Q: What does EAM (force field) give for Co$_2$Cu$_3$ [#166] (+1.5% (0001) biaxial strain)?
A: The strain energy is 4.447 meV per atom and the average in-plane stress (tensile positive) is 3.880 GPa.

Task: estimate the PBEsol result for HfRu2TiO8 [P4mm].
Answer: calculated band gap 0.73 eV

Q: What does PBE give for Ba$_2$LaTaO$_6$ [#12]?
A: The average volume per atom is 16.6 Å3/atom.

Task: estimate the PET-OMat-S (machine-learned potential) result for CoNi$_3$Ge$_2$Si$_2$ [#6] (+0.75% (001) biaxial strain).
Answer: strain energy 1.036 meV per atom and average in-plane stress (tensile positive) 1.709 GPa

Task: estimate the LDA result for LaAgOTe [#156].
Answer: average volume per atom 24.5 Å3/atom

Q: What does PBE give for MgZn3O4 [P3m1]?
A: The average electron effective mass is 0.21 m0.

Q: What does PBEsol give for Ca4FeTaO8 [Cmmm] (remark: doubtful)?
A: The mean density of states in a window of roughly ±0.4 eV centred on E$_F$ is 0.248 states/eV per atom and the spin polarization ratio near the Fermi energy is -98.37 %.

Q: What does LDA give for TiPtS$_2$Se$_2$ [#156] (remark: doubtful: it includes the strain energy of another functional's geometry)?
A: The formation energy per atom is -0.86 eV/atom.

Task: estimate the PBEsol result for Sr$_2$HfSnO$_6$ [#123].
Answer: mass density 6.945 g/cc, nearest-neighbor distance averaged over all atoms 2.201 Å, lattice parameter a 4.091 Å, lattice parameter c 8.123 Å and mean bond length between the Sn site and its 6 nearest neighbours 2.037 Å

Q: What does rev-vdW-DF2 give for BiSb$_3$Se$_3$Te$_3$ [#160] (remark: doubtful: the gap is so narrow that the bands may be inverted)?
A: The average electron effective mass is 0.16 m0.

Task: estimate the PBE result for LaCo$_2$As$_4$ [#70].
Answer: maximum local spin moment 0.510 μB

Task: estimate the SCAN result for InGaAs2 [P3m1].
Answer: calculated band gap 0.00 eV
Experiment gives Ga0.5In0.5As (alloy) a band gap of 0.8 eV (polycrystal, 100 K, direct, n = 5e16 to 2.5e18 cm-3, photoconductivity).

Task: estimate the r2SCAN result for RuAg [P4/mmm] (remark: doubtful).
Answer: total magnetic moment per atom 0.75 μ_B/atom

Q: What does rev-vdW-DF2 give for GeSc$_2$S$_2$Te$_2$ [#160] (in the unit cell of GeAs$_2$S$_2$Te$_2$)?
A: The mean density of states in a window of roughly ±0.2 eV centred on E$_F$ is 0.669 states/eV per atom.

Task: estimate the WC result for Li$_4$Cr$_3$NiO$_8$ [#166] (remark: not the ground state).
Answer: total magnetic moment per atom 0.62 μ_B/atom

Q: What does rSCAN give for Li$_2$ReMoO$_6$ [#148]?
A: The calculated band gap is 0.00 eV.